Calculations on Tb2Ni6InAl9 (space group P6/mmm) with DFT-r2SCAN yield a ΔHf of -0.6 eV atom⁻¹.